DFT results

Compound	Symmetry	Theory	Reflectivity at 450 nm [%]	Reflectivity at 550 nm [%]	Reflectivity at 633 nm [%]	Reflectivity at 650 nm [%]
tetragonal La3In4Ge	I4/mcm	r²SCAN	52	51	50	50
AcRuAsH	P4/nmm	r²SCAN	45	45	42	41
tetragonal Ta3MoMn2	P4/mmm	r²SCAN	59	59	58	58
orthorhombic YSn2	Cmmm	r²SCAN	54	54	57	58
orthorhombic Y3Sc4Ir4	Immm	r²SCAN	45	45	49	51
cubic V6AuGe	Pm-3	r²SCAN	58	60	60	59
Sc2Ir	Pnma	r²SCAN	45	44	49	50
Nb2SnC	C2/m	r²SCAN	47	47	48	49
Ru4Ga3Sn	P4/mmm	r²SCAN	45	41	31	29
BaSrAg3	Cmcm	r²SCAN	56	58	60	60
Zr5Sn2Si2	Cmce	r²SCAN	44	46	46	47
MgPd2Zn	P4/mmm	r²SCAN	50	58	65	66
hexagonal Ba2Pd7Al12	P-6	r²SCAN	47	51	58	60
tetragonal TiNiPdPt	I-4m2	r²SCAN	68	61	58	57
cubic V6GaSn	Pm-3	r²SCAN	55	58	54	54
tetragonal Fe2MoSi	P4/mmm	r²SCAN	52	58	59	59
tetragonal BaPtIn3	P4/nmm	r²SCAN	50	62	60	61
tetragonal InSn2Se4	I-42d	r2SCAN+rVV10	32	39	39	38
tetragonal SrAu4	I4/mmm	r²SCAN	53	63	52	51
rhombohedral Ir3Cu	R-3m	r²SCAN	68	76	78	78
orthorhombic La3Mg2Au3Al	Amm2	r²SCAN	55	61	61	61
orthorhombic TiCoIn	Cmcm	r²SCAN	61	60	58	57
tetragonal Hf2RuIr	P4/mmm	r²SCAN	42	42	51	51
orthorhombic Sc5Cu2Al4	Pbam	r²SCAN	52	56	56	56
NaSrPd4	F-43m	r²SCAN	55	57	61	62
hexagonal ErCuSi	P63/mmc	r²SCAN	32	54	63	63
cubic Lu3Os4Si13	Pm-3n	r²SCAN	46	48	48	47
rhombohedral CaSc3Au4	R-3m	r²SCAN	33	38	51	53
tetragonal Ca2RhPt3Al4	P-4m2	r²SCAN	57	60	66	66
hexagonal Hf3Zr3ZnBi2	P-62m	r²SCAN	46	51	51	51
Zr2MoSi2	P4/mbm	r²SCAN	49	52	52	52
CoSn2	I4/mcm	r²SCAN	51	50	53	54